Calculated properties

Calculations on Ge diffusion in bulk Ru with PBEsol (remark: the same calculation in r2SCAN missed its lab check) yield an excess energy of Ge on a substitutional site over the most favorable Ge configuration there of 0.00 eV and an energy of the Ge–vacancy pair on the Ru lattice sites above the Ge ground-state configuration there of 2.60 eV.
Calculations on Ge diffusion along the coincidence interface between Rh (111) and the Al-terminated (0001) face of α-Al₂O₃ (3:1 lattice match, 30° rotation, strains of -2.2% and -2.2% in Al₂O₃) with PBEsol (remark: the same calculation in r2SCAN missed its lab check; an idealized interface; the cell's two interfaces act on each other across the thin layer) yield an excess energy of Ge on a substitutional site over the most favorable Ge configuration there of 0.00 eV and an energy of the Ge–vacancy pair on the Rh lattice sites above the Ge ground-state configuration there of 0.81 eV.